Calculated properties

We ran Ziman's formula (on r2SCAN's electron-phonon coupling, with PBEsol's spin-orbit correction) on ordered TaW₀.₅Mo₁.₅ (space group P-3m1, no. 164) and found that its d ln ρe-ph/dT at T = 300 K (r2SCAN, SOC-corrected where applicable) is 0.377 % per K.

We ran Ziman's formula (on r2SCAN's electron-phonon coupling, with PBEsol's spin-orbit correction) on ScZrGeTe (space group R3m, no. 160) (spin-orbit: if heavy) and found that its d ln ρe-ph/dT at T = 300 K (r2SCAN, SOC-corrected where applicable) is 0.360 % per K.

When NaSrCu2Sb2 (space group P-3m1) (spin-orbit: if heavy) is calculated with Ziman's formula (on r2SCAN's electron-phonon coupling, with PBEsol's spin-orbit correction), the d ln ρe-ph/dT at T = 300 K (r2SCAN, SOC-corrected where applicable) is 0.355 % per K.

When ScHf7Os8 (space group P4/mmm) is calculated with Ziman's formula (on r2SCAN's electron-phonon coupling, with PBEsol's spin-orbit correction), the d ln ρe-ph/dT at T = 300 K (r2SCAN, SOC-corrected where applicable) is 0.359 % per K.

We ran Ziman's formula (on r2SCAN's electron-phonon coupling, with PBEsol's spin-orbit correction) on Na₂ScIn₃Te₆ (space group P-3m1, no. 164) and found that its d ln ρe-ph/dT at T = 300 K (r2SCAN, SOC-corrected where applicable) is 0.342 % per K.

We ran Ziman's formula (on r2SCAN's electron-phonon coupling, with PBEsol's spin-orbit correction) on L12 HfAl₃ (space group Pm-3m, no. 221) (spin-orbit: if heavy) and found that its d ln ρe-ph/dT at T = 300 K (r2SCAN, SOC-corrected where applicable) is 0.385 % per K.

When ordered Hf₀.₅Zr₀.₅Ru (space group Fm-3m, no. 225) (spin-orbit: if heavy) is calculated with Ziman's formula (on r2SCAN's electron-phonon coupling, with PBEsol's spin-orbit correction), the d ln ρe-ph/dT at T = 300 K (r2SCAN, SOC-corrected where applicable) is 0.371 % per K.

We ran Ziman's formula (on r2SCAN's electron-phonon coupling, with PBEsol's spin-orbit correction) on Y₄Bi₃Te₃ (space group P4mm, no. 99) (spin-orbit: if heavy) and found that its d ln ρe-ph/dT at T = 300 K (r2SCAN, SOC-corrected where applicable) is 0.345 % per K.